{"formula": "BaCo2(AsO4)2", "sg": "R-3, no. 148", "xc": "r2SCAN+U", "percentage lattice strain Δa/a at 1% volume dilatation": 0.09, "percentage lattice strain Δc/c at 1% volume dilatation": 0.82}
{"formula": "BaSrMgBi2", "sg": "Cmc2_1, no. 36", "case": "absolute temperature 300 K", "xc": "r2SCAN+rVV10", "phonon frequency below which 50% of the heat is carried [cm⁻¹]": 30, "phonon frequency below which 90% of the heat is carried [cm⁻¹]": 75}
{"formula": "TbGa3", "sg": "P6_3/mmc, no. 194", "xc": "r²SCAN", "room-temperature resistivity [μΩ-cm]": 20.0}
{"formula": "MnGa2WO8", "sg": "Cmmm, no. 65", "case": "absolute temperature 600 K", "xc": "r2SCAN+U", "size of cubic forces relative to harmonic forces in per cent for classical thermal motion": 19, "four-phonon percentage of the total scattering rate of heat-carrying phonons": 26, "off-diagonal contribution to lattice thermal conductivity in percent": 22}
{"formula": "Na2GeTeO6", "sg": "P-31c, no. 163", "case": "electron carriers", "xc": "r2SCAN + SOC", "S (300 K, doping 1e+18 cm⁻³) [μV/K]": -397, "S (300 K, doping 1e+19 cm⁻³) [μV/K]": -207, "S (300 K, doping 1e+20 cm⁻³) [μV/K]": -69}
{"formula": "Hf5S8", "sg": "R-3m", "xc": "r²SCAN", "remark": "has imaginary modes; without LO-TO splitting", "highest Γ-point phonon frequency [cm⁻¹]": 398}
{"formula": "ordered Cd0.5Zn0.5GeP2", "sg": "I-4, no. 82", "case": "absolute temperature 300 K", "xc": "r²SCAN", "median mean free path Λ of thermal energy carriers [nm]": 390, "median group speed of heat-conducting phonon modes [km s⁻¹]": 2.8, "τ_median of heat-conducting phonons [ps]": 130}
{"formula": "Mg2CdTe3", "sg": "Cc", "xc": "r2SCAN and r2SCAN+rVV10", "low-frequency dielectric constant": 8.1}
{"formula": "zircon-type SmVO4", "case": "electron carriers", "xc": "r2SCAN + SOC", "S (600 K, doping 1e+18 cm⁻³) [μV/K]": -602, "S (600 K, doping 1e+19 cm⁻³) [μV/K]": -404, "S (600 K, doping 1e+20 cm⁻³) [μV/K]": -214, "S (600 K, doping 1e+21 cm⁻³) [μV/K]": -70}
{"formula": "Rb2NaRhF6", "sg": "Fm-3m, no. 225", "case": "electron carriers", "xc": "r2SCAN + SOC", "S (600 K, doping 1e+18 cm⁻³) [μV/K]": -765, "S (600 K, doping 1e+19 cm⁻³) [μV/K]": -567, "S (600 K, doping 1e+20 cm⁻³) [μV/K]": -369, "S (600 K, doping 1e+21 cm⁻³) [μV/K]": -175}
{"formula": "Mo3B2", "sg": "P4/mbm, no. 127", "xc": "r²SCAN", "critical temperature for superconductivity with Coulomb parameter μ* = 0.10 [K]": 9.0, "critical temperature for superconductivity with Coulomb parameter μ* = 0.16 [K]": 4.5}
{"formula": "CuMg2InS4", "sg": "I-42m", "xc": "r2SCAN + SOC", "intrinsic electron or hole concentration at 900 K [cm^-3]": 1.4e+16}
{"formula": "LaBiO2Se", "sg": "P2_1/m, no. 11", "case": "absolute temperature 600 K", "xc": "r²SCAN", "phonon frequency below which 50% of the heat is carried [cm⁻¹]": 42, "phonon frequency below which 90% of the heat is carried [cm⁻¹]": 316}
{"formula": "HgCd4Se5", "sg": "R3m", "xc": "r2SCAN+rVV10", "phonon free energy at 50 K [meV atom⁻¹]": 20, "phonon free energy at 100 K [meV atom⁻¹]": 11, "phonon free energy at 200 K [meV atom⁻¹]": -19, "phonon free energy at 298 K [meV atom⁻¹]": -61, "phonon free energy at 600 K [meV atom⁻¹]": -232, "phonon free energy at 1000 K [meV atom⁻¹]": -520}
{"formula": "PrZn5", "sg": "P6/mmm, no. 191", "xc": "r²SCAN", "electrical resistivity along the a axis at 300 K [μΩ-cm]": 36, "resistivity ρc at T = 300 K [μΩ-cm]": 22}
{"formula": "Cu2(OH)3Cl", "sg": "Pnma, no. 62", "case": "absolute temperature 300 K", "xc": "r²SCAN", "frequency below which phonons contribute 50% of κL in 100 nm grains [cm⁻¹]": 62, "frequency below which phonons contribute 90% of κL in 100 nm grains [cm⁻¹]": 167}